[GGA-PBE] trigonal GaInNAs [P3m1]: lowest optical phonon at the zone centre (negative if imaginary) = 24.34 cm⁻¹
[MACE-MPA-0+D3(BJ) (machine-learned potential)] cubic PbTlI3 [Pm-3m]: lowest optical phonon at the zone centre (negative if imaginary) = -35.33 cm⁻¹